DFT results

formula  space group  method  result
CsAgTeF6  P1  r2SCAN shifted to the HSE06 gap  direct absorption onset at α = 1 μm⁻¹ 5.23 eV; computed offset of the absorption onset above the band gap 0.11 eV; direct absorption onset at α = 10 μm⁻¹ 6.36 eV; direct optical absorption coefficient α at λ = 589 nm 0.00 per μm; ideal solar conversion efficiency of a 0.5 micron thick PV cell without phonon-assisted absorption 0.0 %
BiZr4N2S  P-6m2  DFT-r2SCAN  R(450 nm) 52 %; R(550 nm) 57 %; R(633 nm) 60 %; R(650 nm) 60 %
monoclinic Ho(SeO$_3$)F  P2$_1$/c, no. 14  DFT-r2SCAN  n(Ho 5d) per atom summed over filled states 1.1; occupied Ho 5d band center relative to the valence band maximum -3.62 eV; n(Se 4p) per atom summed over filled states 2.1; occupied Se 4p band center relative to the valence band maximum -4.69 eV; n(O 2p) per atom summed over filled states 4.9; occupied O 2p band center relative to the valence band maximum -2.58 eV
orthorhombic Ta$_2$V$_3$Mo$_3$  Immm, no. 71  DFT-r2SCAN  DOS at E$_F$ with SOC 0.93 per eV per atom
monoclinic Zr$_3$CS$_3$  P2$_1$/m, no. 11  DFT-r2SCAN  shortest Zr–C distance 2.30 Å; shortest Zr–S distance 2.52 Å
Ra₂CaPaO₆  #12  DFT-r2SCAN  magnetic moment per atom 0.10 μB/atom
rhombohedral Ba$_6$Rh$_2$PtAg  R3, no. 146  DFT-r2SCAN  ⟨q$_{Bader}$⟩(Ba) 1.05 e; ⟨q$_{Bader}$⟩(Rh) -1.73 e; ⟨q$_{Bader}$⟩(Pt) -1.65 e; ⟨q$_{Bader}$⟩(Ag) -1.17 e
monoclinic Ag$_3$ReI$_2$Cl$_6$  C2/m, no. 12  r2SCAN+rVV10  Re magnetic moment 1.45 μ_B; I magnetic moment -0.05 μ_B
tetragonal Au$_2$InGaTe$_4$  I-4, no. 82  r2SCAN+rVV10  shear modulus 17.7 GPa; Young's modulus 47.8 GPa; Poisson coefficient 0.35; ρ$_{calc}$ 7.26 g/cm³; bulk modulus B 54.2 GPa; universal elastic anisotropy (A$_U$) 0.87
orthorhombic SrPdAl$_2$  Cmcm, no. 63  DFT-r2SCAN  small-sphere absorption in water over the 400–700 nm range 27 μm²/μm³; small-sphere absorption in water over the 700–1350 nm range 6.6 μm²/μm³
tetragonal Hf$_2$Pd$_3$Zn  P4mm, no. 99  DFT-r2SCAN  average atomic basin volume of hafnium from Bader analysis 13.3 Å^3; average atomic basin volume of palladium from Bader analysis 19.6 Å^3; average atomic basin volume of zinc from Bader analysis 15.1 Å^3
Eu2CrH6  Fm-3m  DFT-r2SCAN  volume magnetization μ$_{0M}$ 1.38 T; P(E$_F$) 100 %
tetragonal Ni(VO)$_2$(PO$_4$)$_2$·4H$_2$O  I4/m, no. 87  r2SCAN+U  stiffness coefficient c$_{16}$ 2.0 GPa
β-CaB$_4$O$_7$  -  r2SCAN shifted to the HSE06 gap  static refractive index n(0) 1.69; optical permittivity ε$_{opt}$ 2.87; optical constant n at 589 nm 1.70; long-wavelength Δn 0.003; birefringence Δn at 589 nm 0.003; constringence 100
CoBPO4(OH)2  P3121  r2SCAN+U  shortest H–O distance 0.97 Å; shortest B–O distance 1.45 Å; shortest P–O distance 1.52 Å; shortest Co–O distance 2.07 Å
monoclinic Tl$_2$RhF$_8$  C2/m, no. 12  DFT-r2SCAN  average volume per atom 13.8 Å³/atom